Mo5As4 [I4/m] was studied in r²SCAN, where its small-sphere absorption in water over the 400–700 nm range equals 10 μm²/μm³ and its small-sphere absorption in water over the 700–1350 nm range equals 4.0 μm²/μm³.